Calculated properties

* Li₄PH (space group I4₁/a): PET-MAD-S 1.6 (machine-learned potential) mean atomic volume 14.6 Å^3/atom
* ScZnGaO₄ (space group R3m): r2SCAN mean atomic volume 11.7 Å^3/atom
* Mg₆SiSn₂ (space group Immm): MACE-MPA-0+D3(BJ) (machine-learned potential) mean atomic volume 23.4 Å^3/atom
* Sc3In2Ga3BAl3N12 (space group P3): PET-OMat-S (machine-learned potential) mean atomic volume 12.2 Å^3/atom
* K₄AgAuSbAs (space group Cm): vdW-DF-C09 mean atomic volume 29.8 Å^3/atom
* SnGeO₄ (space group I-4m2): MACE-MPA-0 (machine-learned potential) mean atomic volume 12.6 Å^3/atom
* 2H-SnS₂ (space group P-3m1): PBE+D3(BJ) mean atomic volume 22.4 Å^3/atom
* IrCu (space group P-6m2): PBEsol mean atomic volume 13.0 Å^3/atom